Simulation summary

4H-SiC (P63mc), Sc on Si's site next to a vacancy of C, 4H polytype, charge -2, spin 1/2, on the hexagonal site of C and the quasi-cubic site of Si, about Cs symmetry, nucleus: Si with 4 C at 1.88 to 1.89 Å, 5.15 Å from the atom with the most spin, mean of 2 alike | HSE06 (remark: the isotropic part lacks core polarization) | ²⁹Si principal hyperfine coupling constant (smallest in magnitude): -29.5 MHz | median-magnitude eigenvalue of A(²⁹Si): -30.3 MHz | ²⁹Si HF tensor principal value A<sub>ii</sub> (largest in magnitude): -40.0 MHz
alpha-quartz SiO<sub>2</sub> (P3<sub>2</sub>21), Re dopant on a Si site, charge +2, spin 1/2, about C2 symmetry, nucleus: Si with 4 O at 1.58 to 1.72 Å, 3.27 Å from the atom with the most spin, mean of 2 alike | HSE06 (remark: the isotropic part lacks core polarization) | ²⁹Si principal hyperfine coupling constant (smallest in magnitude): -9.67 MHz | median-magnitude eigenvalue of A(²⁹Si): -9.70 MHz | ²⁹Si HF tensor principal value A<sub>ii</sub> (largest in magnitude): -14.2 MHz
beta-Si<sub>3</sub>N<sub>4</sub>, C dopant on a N site complexed with Si on the N site, charge +1, spin 1/2, on the N site with 3 Si at a mean 1.73 Å and the N site with 3 Si at a mean 1.73 Å, about C1 symmetry, nucleus: Si with 1 C at 1.88 Å and 3 Si at 2.21 to 2.32 Å, part of the defect and with the most spin | HSE06 (remark: this charge is never the stable one; the isotropic part lacks core polarization) | ²⁹Si principal hyperfine coupling constant (smallest in magnitude): 73.2 MHz | median-magnitude eigenvalue of A(²⁹Si): 75.2 MHz | ²⁹Si HF tensor principal value A<sub>ii</sub> (largest in magnitude): -91.6 MHz
Si-I, substitutional Au dopant complexed with a substitutional In dopant, charge +1, spin 1/2, about Cs symmetry, nucleus: Si with 4 Si at 2.33 to 2.36 Å, 6.19 Å from the atom with the most spin, mean of 2 alike | HSE06 (remark: the isotropic part lacks core polarization) | ²⁹Si principal hyperfine coupling constant (smallest in magnitude): -1.79 MHz | median-magnitude eigenvalue of A(²⁹Si): -2.46 MHz | ²⁹Si HF tensor principal value A<sub>ii</sub> (largest in magnitude): -13.8 MHz
sinoite (Si<sub>2</sub>N<sub>2</sub>O), Sc dopant on a Si site, charge 0, spin 1/2, about C1 symmetry, nucleus: Si with 1 O at 1.61 Å and 3 N at 1.71 to 1.75 Å, 1.75 Å from the atom with the most spin | HSE06 (remark: the isotropic part lacks core polarization) | ²⁹Si principal hyperfine coupling constant (smallest in magnitude): 26.8 MHz | median-magnitude eigenvalue of A(²⁹Si): 27.0 MHz | ²⁹Si HF tensor principal value A<sub>ii</sub> (largest in magnitude): 27.5 MHz
hafnon (HfSiO<sub>4</sub>), Bi dopant on a Hf site, charge 0, spin 1/2, about D2d symmetry, nucleus: Si with 4 O at 1.62 to 1.63 Å, 3.03 Å from the atom with the most spin, mean of 2 alike | HSE06 (remark: the isotropic part lacks core polarization) | ²⁹Si principal hyperfine coupling constant (smallest in magnitude): 4.18 MHz | median-magnitude eigenvalue of A(²⁹Si): 5.72 MHz | ²⁹Si HF tensor principal value A<sub>ii</sub> (largest in magnitude): 5.89 MHz
zinc-blende SiGe (F-43m), Sn on Ge's site next to a vacancy of Si, an ordered alloy, charge +1, spin 1/2, about Cs symmetry, nucleus: Si with 3 Ge at 2.39 to 2.44 Å and 1 Sn at 2.71 Å, 4.37 Å from the atom with the most spin, mean of 2 alike | HSE06 (remark: sensitive to the k-mesh; rough, as it's sensitive to the k-mesh; the isotropic part lacks core polarization) | ²⁹Si principal hyperfine coupling constant (smallest in magnitude): -5.88 MHz | median-magnitude eigenvalue of A(²⁹Si): -6.55 MHz | ²⁹Si HF tensor principal value A<sub>ii</sub> (largest in magnitude): -11.5 MHz
ZrHfO<sub>4</sub> (Pc), Mg dopant on a Hf site complexed with a Si dopant on a Hf site, polar orthorhombic phase, Hf and Zr in alternate (001) planes, charge -1, spin 1/2, about C1 symmetry, nucleus: Si with 4 O at 1.60 to 1.69 Å and 1 Zr at 2.94 Å, part of the defect, 3.24 Å from the atom with the most spin | HSE06 (remark: this charge is never the stable one; the isotropic part lacks core polarization) | ²⁹Si principal hyperfine coupling constant (smallest in magnitude): 1.15 MHz | median-magnitude eigenvalue of A(²⁹Si): 2.17 MHz | ²⁹Si HF tensor principal value A<sub>ii</sub> (largest in magnitude): 2.47 MHz
α-Al2O3 (R-3c), Mg on Al's site next to Si on Al's site, charge +1, spin 1/2, about C1 symmetry, nucleus: Si with 6 O at 1.76 to 1.89 Å, part of the defect, 5.56 Å from the atom with the most spin | HSE06 (remark: the isotropic part lacks core polarization) | ²⁹Si principal hyperfine coupling constant (smallest in magnitude): 0.11 MHz | median-magnitude eigenvalue of A(²⁹Si): -0.12 MHz | ²⁹Si HF tensor principal value A<sub>ii</sub> (largest in magnitude): 0.12 MHz
m-ZrO<sub>2</sub>, Ga dopant on a Zr site complexed with a Si dopant on a Zr site, charge 0, spin 1/2, about C1 symmetry, nucleus: Si with 4 O at 1.64 to 1.66 Å, part of the defect, 2.88 Å from the atom with the most spin | HSE06 (remark: a lower, rearranged state exists; the isotropic part lacks core polarization) | ²⁹Si principal hyperfine coupling constant (smallest in magnitude): 17.3 MHz | median-magnitude eigenvalue of A(²⁹Si): 18.7 MHz | ²⁹Si HF tensor principal value A<sub>ii</sub> (largest in magnitude): 19.6 MHz
wurtzite AlN (P6<sub>3</sub>mc), C dopant on a N site complexed with a Si dopant on an Al site, charge +1, spin 1/2, about Cs symmetry, nucleus: Si with 3 N at 1.78 Å and 1 C at 1.82 Å, part of the defect, 1.82 Å from the atom with the most spin | HSE06 (remark: the isotropic part lacks core polarization) | ²⁹Si principal hyperfine coupling constant (smallest in magnitude): 27.9 MHz | median-magnitude eigenvalue of A(²⁹Si): 28.6 MHz | ²⁹Si HF tensor principal value A<sub>ii</sub> (largest in magnitude): 29.2 MHz